According to PET-MAD-S 1.6 (machine-learned potential), Al<sub>2</sub>GaP<sub>2</sub>As (#156) has a volume of 21 Å³/atom.

At the r2SCAN level, InAlCu<sub>10</sub> (#189) (under biaxial strain of -2% in the (0001) plane) shows a volume of 12 Å³/atom.

According to HSE06+D3, Xe (#225) (at a pressure of 4 GPa) has a volume of 43 Å³/atom.

At the r2SCAN+rVV10 level, NbCoCu4 (F-43m) (+1.5% biaxial strain in the (001) plane) shows a volume of 12 Å³/atom.